First-principles data

compound  symmetry  system  method  result
monoclinic Bi2TeSeS  C2/m  -  DFT-r2SCAN  CBM effective mass 0.14 mₑ
orthorhombic Ag5Cu3  Pmm2  Au dopant on an Ag site (next to 7 Ag and 6 Cu), sublattice concentration 1/20  DFT-PBEsol  density of states N(E) averaged over approximately E_F ± 0.4 eV 0.278 states/eV per atom